Simulation summary

With r2SCAN meta-GGA, we obtain for Nb<sub>3</sub>Sc<sub>2</sub>Si<sub>3</sub> (Cmcm, #63) a rigidity modulus of 91 GPa and a Young's modulus of 226 GPa.